Computed values

r²SCAN+U predicts that orthorhombic Ti3O4 (space group Pmmm) has a net spin moment of 0.00 μB/atom.

r2SCAN predicts that Mg2GaB (space group P-3m1) has a net spin moment of 0.00 μB/atom.

r2SCAN predicts that NiRh2 (space group Immm) has a net spin moment of 0.56 μB/atom.

r2SCAN gives tetragonal Sr24B7N23 (space group P4mm) a net spin moment of 0.00 μB/atom.

r²SCAN+rVV10 predicts that triclinic CuP3O8 (space group P-1) has a net spin moment of 0.00 μB/atom.

r2SCAN gives monoclinic Hf3Lu6N10 (space group C2/m) a net spin moment of 0.00 μB/atom.

r²SCAN+rVV10 predicts that orthorhombic KCN (space group Pmmn) has a net spin moment of 0.00 μB/atom.

r2SCAN predicts that Sr5CdIr4O18 (space group C2) has a net spin moment of 0.00 μB/atom.

r2SCAN predicts that rhombohedral Rh6Fe7 (space group R-3) has a net spin moment of 2.00 μB/atom.

r2SCAN gives Pr2TiN3 (space group C2/c) (remark: 4f moments left out) a net spin moment of 0.00 μB/atom.

r2SCAN gives cubic Ni6Ho3Si2 (space group Im-3m) (remark: 4f moments left out) a net spin moment of 0.00 μB/atom.

r²SCANh gives monoclinic Al8AuBi23O48 (space group Pm) a net spin moment of 0.00 μB/atom.